Calculations on a (001)-oriented surface of Al in Fm-3m, no. 225 (16.1 Å thick) with r2SCAN+D3(BJ) yield a surface energy γ of 1.40 J m⁻². When Al (Fm-3m) is measured, the mean surface energy is 1.1 J/m² (300 K, approximate).

Calculations on CoRu3Y2 in R-3m, no. 166 with PBEsol yield a lattice constant a of 5.198 Å and a c of 12.72 Å.

Calculations on BaSrHfZrO6 in P2/m with PBE yield an effective mass of electrons of 0.52 m0.

Calculations on a (110)-oriented surface of Sn4Cu in Ccce, no. 68 (5.7 Å thick) with PBE yield a ⟨dNN⟩ of 2.713 Å, a vertical distance between the film's topmost and bottommost nuclei of 4.593 Å and a separation of the closest pair of atoms of 2.689 Å.

With MACE-MPA-0 (machine-learned potential), we obtain for a Mg atom occupying a Ga lattice site (MgGa) in Al3GaAs2SbP in Pm, no. 6 (1 out of 4) a substitution energy E_sub of 0.25 eV.

Calculations on Ag substituting for Ni in Fe2CoNi2 in I4/mmm (1 in 10) with r²SCAN (remark: doubtful: it includes the strain energy of another functional's geometry) yield a substitution energy E_sub of 1.18 eV.

With LDA, we obtain for the (10-10) surface of C14 HfAl2 in P63/mmc (9.0 Å film) a workfunction of 4.13 eV.

Calculations on the (010) surface of PdAuSn8 in C222 (11.6 Å film) with PBEsol yield a surface energy γ of 0.45 J m⁻².

With PBEsol, we obtain for PbBrI in P3m1, no. 156 a calculated band-gap energy of 2.27 eV.

Calculations on LaNO4 in I41/amd, no. 141 with PBE yield a calculated band-gap energy of 3.39 eV.

With PBE, we obtain for a (001)-oriented surface of rock-salt NiH (9.3 Å thick) a surface energy γ of 1.26 J m⁻².

Calculations on a (010)-oriented surface of Zn4CdMgO6 in Cm, no. 8 (10.0 Å thick) with vdW-DF-cx yield an ionisation energy of 6.40 eV.

Calculations on a (11-20) film of Al4C2Si (about 7 Å thick (on the ordered crystal's own axes)) with PBE yield a lattice constant a of 6.157 Å, a lattice constant b of 9.368 Å, a ⟨dNN⟩ of 2.037 Å and a thickness between the outermost atoms of 6.381 Å.

Calculations on an In atom occupying a Mo lattice site (InMo) in MoWSTe3 in P3m1, no. 156 (1 out of 4) with PBE (remark: doubtful: the moment doesn't fit the electron count, so bands are partly filled on this k-mesh) yield a total spin moment ms of the cell of 0.778 μ_B and a highest spin moment of any atom of 0.158 μ_B.

Calculations on a (100)-oriented surface of Ga6P3Sb2As in C2, no. 5 (18.4 Å thick) with PBE yield a calculated lowest direct band-gap energy E_dir of 0.667 eV.

Calculations on a (110)-oriented surface of MoB4 in Immm, no. 71 (10.2 Å thick) with LDA yield a DOS near EF (about ±0.2 eV) of 0.247 states/eV per atom.

Calculations on an Ag atom occupying a Zn lattice site (AgZn) in ZnCd3S2Se2 in P3m1, no. 156 (1 out of 4) with PBE+D4 (remark: doubtful: it includes the strain energy of another functional's geometry) yield a substitution energy E_sub of 1.82 eV.

Calculations on the (101) surface of Na2Au in I4/mcm (4.4 Å film) with PBE+D4 yield a workfunction of 2.81 eV.

Calculations on a (001)-oriented surface of W3GeSi5 in C2, no. 5 (6.6 Å thick) with PBEsol yield a ⟨dNN⟩ of 2.521 Å, a vertical distance between the film's topmost and bottommost nuclei of 4.688 Å and a separation of the closest pair of atoms of 2.449 Å.

Calculations on FeCoPt6Ni4 in I4/mmm with PBEsol yield a crystal density of 16.25 g/cm^3, a ⟨dNN⟩ of 2.611 Å, a lattice constant a of 3.781 Å, a c of 21.72 Å, an average distance d_avg from Co to the 12 nearest atoms of 2.640 Å and an average distance d_avg from Fe to the 12 nearest atoms of 2.640 Å.

Calculations on rock-salt TaC with PBEsol yield a heat of formation of -0.67 eV per atom. In the lab, TaC (Fm-3m) shows a formation enthalpy of -142 kJ/mol (298 K).

Calculations on Mg3CdSTe3 in Pmm2, no. 25 with r2SCAN+D4 yield a V/N of 30.5 Å3/atom.

With PBE+D3(BJ), we obtain for an ultrathin sheet of SnTiS4 in C2/m, no. 12 (2-layer slab) an energy of cleavage of 0.41 J m⁻².

With PBEsol, we obtain for a neutral N-site vacancy (VN) (next to 1 In and 5 Sc) in InSc3N4 in I4/mmm, no. 139 (simulation box of 40 atoms) a calculated largest gap near EF of 0.436 eV and a calculated ε(lowest unoccupied) − ε(highest occupied) of 0.000 eV.